When an O atom (bonded to 1 In, 2 Ga and 1 Zn; 2.83 Å from the defect) at an O vacancy holding two H (charge +2; as one H on metal and a hydroxyl; the missing O was bonded to 1 In, 2 Ga and 1 Zn; nearest metals Ga at 1.7 Å, Ga at 2.2 Å, In at 2.4 Å, Zn at 2.5 Å and Zn at 3.6 Å) in In-Ga-Zn oxide (amorphous, 1:2:1 metal atomic ratio) is calculated with r²SCAN (remark: not checked against measurements; a learned potential made the glass; without the cell's charged background, about 0.2 eV higher per unit of positive charge; with the core hole its sign may differ), the ΔE$_B$(O 1s, initial state) with respect to the pristine-film O average is 0.17 eV and the initial-state O 1s core-level shift (CLS) from the same atom's binding energy in the pristine structure is -0.25 eV.
We ran a collision-limit estimate on CCSD(T)//PBE0-D3(BJ) with Lindemann falloff on the gas-phase reaction CH3NC(CH3)NCH2 → CH3CNCH3 + CH2N (remark: not checked against measurements) and found that its log10 of the upper-bound first-order rate constant (s⁻¹) at 300 °C under 100 Pa of N$_2$ is -9.0.
When a surface O atom (bonded to H and 2 Zn, and to Ga of the adsorbate; donating an H bond to Cl; 0.8 Å below the adsorbate-free surface's top heavy atom) beside reacted GaCl3 (split into Cl2Ga (on O) and Cl (on Zn)) on amorphous InGaZnO$_4$ surface at a coverage of 6.9 OH per nm² (coverage 0.86 per nm²) is calculated with HSE06 ΔSCF on r2SCAN+rVV10 geometries (remark: its lab check passed, but had no case like this; one small patch, and a learned potential made the glass; the surface is metastable, as it has a lower form; other products may be lower), the O 1s BE (vs. E$_{vac}$ of the adsorbate-free surface, one-point calibration to experiment) is 537.19 eV and the O 1s BE shift from the substrate signal is 2.66 eV.
When gaseous Mo(OMe)4 (name: tetramethoxomolybdenum) is calculated with B2GP-PLYP-D3(BJ)//ωB97X-D3(BJ) (remark: a ground state's spin is unsure), the electronic energy of the triplet state with respect to the singlet state is 0.05 eV.
We ran r²SCAN on the C-Si pair (C$_\text{Al}$–Si$_\text{Al}$) in α-alumina [R-3c, #167] (charge +2) and found that its O Bader charge averaged over 3 atoms located 1.6 Å from the center of the defect is -1.64 e, its O Bader charge averaged over 3 atoms located 2.1 Å from the center of the defect is -1.38 e, its O Bader charge averaged over 3 atoms located 3.1 Å from the center of the defect is -1.66 e, its Al Bader charge averaged over 2 atoms located 3.1 Å from the center of the defect is 2.51 e, its O Bader charge averaged over 2 atoms located 3.5 Å from the center of the defect is -1.67 e and its Al Bader charge averaged over 3 atoms located 3.8 Å from the center of the defect is 2.51 e.
When B2 ScZn (r2SCAN structure) is calculated with PBEsol, the G/A (ballistic) across (001) is 0.681 ×10¹⁵ S/m², the G/A (ballistic) across (110) is 0.748 ×10¹⁵ S/m² and the G/A (ballistic) across (111) is 0.744 ×10¹⁵ S/m².
We ran optB88-vdW//rev-vdW-DF2 on CCHC(C)O* → CCHCC* + O* on Ru(10-11) (remark: the same calculation in rev-vdW-DF2 missed its lab check) and found that its forward barrier E$_a$,fwd, referenced to the adsorbed reactant is 1.17 eV.
When cubic aluminum (Al) [Fm-3m, #225] (under a constant hydrostatic pressure of 8 GPa, in tension along [111], other stresses relaxed, stress and strain counted from the hydrostatic state) is calculated with r²SCAN, the enthalpy per atom at 1% tensile strain relative to zero strain is 0.8 meV/atom, the enthalpy per atom at 2.5% tensile strain relative to zero strain is 4.8 meV/atom, the enthalpy per atom at 5% tensile strain relative to zero strain is 18.0 meV/atom, the enthalpy per atom at 7.5% tensile strain relative to zero strain is 38.3 meV/atom, the enthalpy per atom at 10% tensile strain relative to zero strain is 64.6 meV/atom and the enthalpy per atom at 12.5% tensile strain relative to zero strain is 95.6 meV/atom.
When the reaction In(Me2amd)* + 2 F* → In vacancy + InF2(Me2amd)(g) (Me2amd = N,N'-dimethylacetamidinate) at a top In atom (originally bonded to 6 F) on InF$_3$(01-12) (1.17 nm² cell) is calculated with rev-vdW-DF2//r2SCAN+rVV10 (remark: not checked against measurements), the desorption energy of the volatile etch product is 4.33 eV.
We ran r2SCAN+rVV10 on the reaction Sr-O + H2O → Sr-OH + H-O of one molecule with one Sr-O bond in a-SrTiO$_3$ (at one 2.63 Å bond picked for a low transition state, with the attacked Sr bonded to 7 O, and the leaving O to 1 Ti and 3 Sr at angles of 90°, 118° and 145° to the bond, with the molecule beside it, before it reacts) (remark: a learned potential made the glass; other bonds change too) and found that its Sr–O distance for the scissile bond (attacked to departing atom) is 2.71 Å, its Sr(attacked)–O(molecule) distance is 2.73 Å, its O–H distance (O from the molecule, H the transferred atom) is 1.05 Å and its distance between the leaving-group oxygen and the transferring hydrogen is 1.47 Å.
When an In atom (bonded to 5 O; 3.92 Å from the defect) at an O vacancy (charge +2; the missing O was bonded to 1 In and 2 Zn; nearest metals In at 2.3 Å, Zn at 2.6 Å, Zn at 2.9 Å, Zn at 2.9 Å and Zn at 3.1 Å) in In-Ga-Zn oxide (amorphous, 1:3:6 metal atomic ratio) is calculated with r²SCAN (remark: not checked against measurements; a learned potential made the glass; without the cell's charged background, about 0.2 eV higher per unit of positive charge; with the core hole its sign may differ), the ΔE$_B$(In 1s, initial state) with respect to the pristine-film In average is -0.22 eV and the initial-state In 1s core-level shift (CLS) from the same atom's binding energy in the pristine structure is 0.08 eV.
We ran r2SCAN+rVV10 on a surface Zn atom (bonded to 4 O; 1.2 Å below the adsorbate-free surface's top heavy atom; one of 2 alike) beside the adsorbed product of the step OH* + aniline → NHPh* + H2O on hydroxylated wurtzite ZnO(0001), with 5.6 bridging OH per nm² (coverage 0.92 per nm²) (remark: the slab has an unscreened polarization field; the product may have lower forms) and found that its shortest Zn–O bond is 1.96 Å and its d$_{max}$(Zn–O) is 2.09 Å.
We ran LAK on r2SCAN geometries on an O atom (neighbours Ga at 1.86 Å (which has 4 O), In at 2.11 Å (5 O), In at 2.22 Å (5 O); 3.56 Å from the defect) at an O vacancy holding one H (charge -1; as H on metal; the missing O was bonded to 4 In; nearest metals In at 1.9 Å, In at 2.0 Å, In at 2.3 Å, In at 2.3 Å and Ga at 3.5 Å) in In-Ga-Zn oxide (amorphous, 3:1:2 metal atomic ratio) (remark: such values missed their lab check; a learned potential made the glass; metals trap two of the electrons, and in HSE06 such forms are almost never as stable as charge +1) and found that its C_Q (e²qQ/h) of ¹⁷O is -2.96 MHz and its asymmetry η$_Q$ of the quadrupole coupling tensor is 0.69.
We ran HSE06 on r2SCAN+rVV10 geometries on Ca:HfO$_2$ in the antipolar Pbca phase, 3.12 cation% Ca, with compensating V_O on 1.56% of O sites (clamped to the polar phase's (111) plane at -1% biaxial strain, in its own lowest orientation, one quasi-random Hf31CaO63 cell) (remark: not checked against measurements) and found that its film energy relative to the polar orthorhombic phase (Pca2_1) film is -16.8 meV per formula unit.
When Ir(CH$_2$CHCH$_2$)$_3$ adspecies on the Si-terminated (011) surface of IrSi (cell axes b < a < c) is calculated with rev-vdW-DF2 (remark: this method missed its lab check on binding energies), the ΔG$_{ads}$ (harmonic approximation, 200 °C, 10 Pa) is -0.79 eV, the ΔG$_{ads}$ (harmonic approximation, 300 °C, 10 Pa) is -0.49 eV and the ΔG$_{ads}$ (harmonic approximation, 400 °C, 10 Pa) is -0.19 eV.
We ran transition-state theory with Eckart tunneling on PW6B95-D3(BJ)//ωB97X-D3(BJ) on W(CO)$_5$ + CH$_3$OH → WH(CH$_3$O)(CO)$_5$ (gas phase, oxidative addition) (remark: the same calculation in ωB97M-V missed its lab check on rates; may be far slower at low pressure) and found that its log10 of the bimolecular rate constant in cm³/(molecule·s) at 100 °C (high-pressure limit) is -25.0, its log10 of the bimolecular rate constant in cm³/(molecule·s) at 200 °C (high-pressure limit) is -22.7, its log10 of the bimolecular rate constant in cm³/(molecule·s) at 300 °C (high-pressure limit) is -21.1 and its log10 of the bimolecular rate constant in cm³/(molecule·s) at 400 °C (high-pressure limit) is -20.0.
We ran HSE06 on r2SCAN+rVV10 geometries on a T-phase (P42/nmc) HfO$_2$ (110) film with 6 layers of metal ions and vacuum on both sides (indexed on a 3.6 × 3.6 × 5.2 Å cell, with 3 H2O taken up on each face per 26 Å² cell) (remark: not checked against measurements; some molecules are loosely bound and turn easily; sensitive to the arrangement of H; the k-mesh can miss a band edge) and found that its mean IE of the two faces is 6.72 eV, its mean electron affinity of the two faces is 0.94 eV and its theoretical band gap E$_g$ (counting any surface states) is 5.79 eV.
We ran r²SCAN on cubic magnesium oxide (MgO) [Fm-3m, #225] (in tension along [100], other stresses relaxed) (remark: this method missed its lab check; in r2SCAN an instability sets in before the peak) and found that its tensile σ$_{ideal}$ (first true-stress peak) is 17.1 GPa and its normalised ideal strength σ$_{id}$/E is 0.062.
When the reaction SiH2Cl2(g) → SiHCl2* + H* (dissociative adsorption) at the two atoms of one dimer (bare Si and bare Si) on clean silicon (001) 2×1 surface with one arsenic atom in the nearest like top-layer site not bonded to the site (2.36 nm² cell) is calculated with rev-vdW-DF2//r2SCAN+rVV10 (remark: r2SCAN+rVV10 missed its lab check on barriers), the transition-state energy relative to the adsorbed state is 0.22 eV, the transition state energy with respect to the isolated reactants is -0.13 eV, the activation energy of the reverse reaction is 2.10 eV and the E$_a$,overall (largest energy increase from any state to a later one) is 0.22 eV.
When an O atom (bonded to 3 In and 1 Zn at 2.10 to 2.21 Å) in amorphous In-Zn oxide (In:Zn = 5:1) (defect-free, quenched sample 2) is calculated with r²SCAN (remark: such values missed their lab check; a learned potential made the glass), the C_Q (e²qQ/h) of ¹⁷O is -1.12 MHz and the asymmetry η$_Q$ of the quadrupole coupling tensor is 0.62.
We ran ωB97M-V/SMD//B3LYP-D4 with no outer waters on the aqueous equilibrium [ReO3(OH)(H2O)] + H2O2 ⇌ [ReO2(O2)(OH)(H2O)] + H2O (ligand, in any protonation state: peroxide) (remark: not checked against measurements, and ωB97M-V/SMD's mean absolute error on binding constants is 8.1 log units) and found that its log_10 K (25 °C) is -3.9 and its standard reaction Gibbs energy at 25 °C is 22.5 kJ mol⁻¹.
We ran rev-vdW-DF2 on an ordered monolayer of the thiol C12H26S (R-SH → RS* + ½ H2, R = dodecyl) on Ta(110) (clean surface) (4.35 molecules per nm², 1 per cell) (remark: this kind of calculation missed its lab check; such tilts were far too large) and found that its θ$_{tilt}$ of the chains (vs surface normal) is 37 deg.
We ran r²SCAN on an O atom (bonded to 1 In, 1 Ga and 2 Zn; 2.94 Å from the defect) at an O vacancy holding two H (charge +2; as one H on metal and a hydroxyl; the missing O was bonded to 2 In and 2 Ga; nearest metals Ga at 1.8 Å, Ga at 2.2 Å, In at 2.4 Å, In at 2.5 Å and Zn at 3.5 Å) in In-Ga-Zn oxide (amorphous, 4:2:3 metal atomic ratio) (remark: not checked against measurements; a learned potential made the glass; without the cell's charged background, about 0.2 eV higher per unit of positive charge; with the core hole its sign may differ) and found that its ΔE$_B$(O 1s, initial state) with respect to the pristine-film O average is 0.44 eV and its initial-state O 1s core-level shift (CLS) from the same atom's binding energy in the pristine structure is -0.02 eV.
We ran ωB97M-V//ωB97X-D3(BJ) on the gas-phase ion-pair formation e⁻ + ZnCl(NMe2) → ZnCl⁻ + NMe2⁺ + e⁻ (remark: not checked against measurements; unsure, as CCSD(T) disagrees; a ground state's spin is unsure; the ion is taken intact, though it has a lower isomer) and found that its 0 K thermochemical limit for the reaction is 9.48 eV.